* Hf2CBi (R-3m): r²SCAN computed band-gap energy 0.0 eV